Simulation summary

Q: What does r2SCAN+rVV10 give for SiMe3Cl adsorbed on α-cristobalite SiO2(101) with 4.9 single silanols per nm² (0.61 intact molecules per nm²) (remark: this method missed its lab check)?
A: The adsorption energy (negative if bound) is -0.57 eV.